Computed values

crystal; system; method; remark; C_Q(¹⁷O) [MHz]; asymmetry η_Q of the quadrupole coupling tensor
low-density non-crystalline InGaZnO₄ (mass density 4.75 g/cm³); "O atom (bonded to 2 In and 1 Ga; 3.63 Å from the defect) at an O vacancy (charge +2; the missing O was bonded to 2 In and 1 Zn; nearest metals In at 2.5 Å, Zn at 2.6 Å, In at 2.7 Å, Ga at 3.3 Å and Ga at 3.6 Å)"; r²SCAN; "such values missed their lab check; a learned potential made the glass; the structure isn't a minimum in HSE06; includes a lasting rearrangement of the glass"; -5.81; 0.51